With r2SCAN, we obtain for MgZn2Ga [P4/mmm] an unsigned quadrupole coupling constant (QCC) of Ga of 9.63 MHz and a highest-frequency Ga NQR line of 4.82 MHz.
Calculations on H6K2O6Sn [R-3] with r2SCAN yield an unsigned quadrupole coupling constant (QCC) of H of 0.252 MHz and a highest-frequency H NQR line of 0.191 MHz.